Task: estimate the GFN1-xTB (tight binding) result for 2H-SiC (P63mc) (started as wurtzite).
Answer: E − E(C2/m) -441.8 meV per atom

Q: What does LDA give for froodite (Bi2Pd) (starting from the P-1 structure) (remark: doubtful: it includes the strain energy of another functional's geometry)?
A: The E − E(C2/m) is -0.12 meV per atom.

Q: What does MACE-MPA-0 (machine-learned potential) give for WP2 (Cmc21)?
A: The E − E(C2/m) is -20.67 meV per atom.

Task: estimate the Buckingham (force field) result for TiO2 (Pnma) (remark: doubtful: it relaxed to a cell whose proportions differ from the given one's by over 8%).
Answer: E − E(C2/m) 189.7 meV per atom

Q: What does PBE+D3 give for LuInO3 (Pnma)?
A: The E − E(C2/m) is -6.48 meV per atom.

Q: What does LDA give for BiI (P63/mmc) (remark: doubtful: it includes the strain energy of another functional's geometry)?
A: The E − E(C2/m) is 700.6 meV per atom.

Task: estimate the GGA-PBEsol result for Ba2BiTaO6 (R-3).
Answer: E − E(C2/m) 0.62 meV per atom

Task: estimate the GGA-PBE result for Al2O3 (R-3).
Answer: E − E(C2/m) 51.83 meV per atom

Q: What does LDA give for gray selenium (Se)?
A: The E − E(C2/m) is -78.49 meV per atom.

Task: estimate the GGA-PBE result for ZrTiC2 (R-3m) (remark: doubtful: it includes the strain energy of another functional's geometry).
Answer: E − E(C2/m) -14.16 meV per atom

Q: What does r2SCAN+rVV10 give for ScAlN2 (I41/amd) (remark: doubtful: it includes the strain energy of another functional's geometry)?
A: The E − E(C2/m) is -15.49 meV per atom.

Task: estimate the GGA-PBEsol result for NbTi3O8 (P2/m).
Answer: E − E(C2/m) -1.48 meV per atom

Q: What does EAM (force field) give for NiFe (Pm-3m)?
A: The E − E(C2/m) is -6.85 meV per atom.

Q: What does GGA-PBE give for HfZrO4 (I41/a)?
A: The E − E(C2/m) is -30.67 meV per atom.

Q: What does MACE-MPA-0 (machine-learned potential) give for trigonal LiNbO3?
A: The E − E(C2/m) is -46.37 meV per atom.

Q: What does LAK give for MgAg2 (Cmcm) (remark: doubtful: it includes the strain energy of another functional's geometry)?
A: The E − E(C2/m) is -20.58 meV per atom.

Task: estimate the GGA-PBEsol result for AlCu (Pm-3m) (remark: doubtful: it includes the strain energy of another functional's geometry).
Answer: E − E(C2/m) 67.90 meV per atom

Q: What does MEAM (force field) give for MnFe3 (P-6m2)?
A: The E − E(C2/m) is -14.69 meV per atom.

Task: estimate the GGA-PBEsol result for Sr2InTaO6 (I4/m).
Answer: E − E(C2/m) 4.34 meV per atom

Q: What does LDA give for rhombohedral BaBiO3 (remark: doubtful: it includes the strain energy of another functional's geometry)?
A: The E − E(C2/m) is 2.03 meV per atom.

Task: estimate the WC result for ZrTiN2 (P4/mmm) (remark: doubtful: it includes the strain energy of another functional's geometry).
Answer: E − E(C2/m) 15.96 meV per atom

Q: What does GGA-PBE give for BiFeO3 (R3m) (remark: doubtful: it includes the strain energy of another functional's geometry)?
A: The E − E(C2/m) is 17.60 meV per atom.

Q: What does GGA-PBEsol give for geikielite (MgTiO3)?
A: The E − E(C2/m) is -83.78 meV per atom.

Q: What does WC give for Mg3ZnO4 (R-3m) (remark: doubtful: it includes the strain energy of another functional's geometry)?
A: The E − E(C2/m) is 3.72 meV per atom.

Q: What does LDA give for Te (P3121) (remark: doubtful)?
A: The E − E(C2/m) is -14.27 meV per atom.

Q: What does GGA-PBEsol give for MgZnO2 (P3m1)?
A: The E − E(C2/m) is 5.82 meV per atom.

Q: What does GFN1-xTB (tight binding) give for wurtzite SiGe?
A: The E − E(C2/m) is 22.48 meV per atom.

Q: What does GGA-PBEsol give for post-perovskite Ga2O3?
A: The E − E(C2/m) is 252.2 meV per atom.

Q: What does PBEsol+SOC give for SnSi2 (I4/mmm) (remark: doubtful: it includes the strain energy of another functional's geometry)?
A: The E − E(C2/m) is 190.5 meV per atom.

Task: estimate the MACE-MPA-0 (machine-learned potential) result for InSn (R-3m).
Answer: E − E(C2/m) 0.00 meV per atom

Task: estimate the revPBE result for Pb2SSe (R-3m).
Answer: E − E(C2/m) -2.90 meV per atom

Task: estimate the LDA result for BiS2 (P63/mmc) (remark: doubtful: it includes the strain energy of another functional's geometry).
Answer: E − E(C2/m) 357.9 meV per atom